DFT results

r2SCAN+rVV10 run on amorphous SiO2 with 4.1 OH per nm², band of the O-H stretch of OH bonded to Si (2 modes per cell) at the reacting site before the step O-H* + Si2Cl6 → O-Si(SiCl3)Cl2* + HCl (SiCl3 = trichlorosilyl), 1.5 nm² cell (remark: such values missed their lab check in r2SCAN+rVV10; one small patch, and a learned potential made the glass) finished: lower end of the band's harmonic frequency range = 3831 cm-1, maximum harmonic wavenumber among the band's modes = 3861 cm-1, ω_harm for an E-field along the surface normal = 3859 cm-1, IR frequency in the harmonic approximation, with the E-field along the surface = 3835 cm-1